Fe3Ni3B2 [P21] by DFT-r2SCAN → net magnetization 1.26 T, electron spin polarisation at εF -38 %
TiTa6Sn [Amm2, no. 38] by DFT-r2SCAN → net magnetization 0.036 T, electron spin polarisation at εF 5 %